DFT results

Rh(111) (clean surface), N atom (bonded to 2 H and N, and to Rh of the surface; one of 2 alike) of intact adsorbed N2H4, adsorbate coverage of 1.01 per nm² by RPBE ΔSCF on r2SCAN+rVV10 geometries -> binding energy of the N 1s photoemission line (zero at the Fermi level, calibrated using one measured line) 401.08 eV
tantalum trialuminide(211) surface [I4/mmm, no. 139], outer planes as cut: Al/Ta/Al/Al at depths of 0.0/0.4/0.8/1.3 Å, axes: 3.8 × 3.8 × 8.6 Å by optB88-vdW//rev-vdW-DF2 (remark: not checked against measurements) -> work function 4.13 eV; vs experiment: Al3Ta (phase not stated): work function = 3 eV (1500 K, approximate)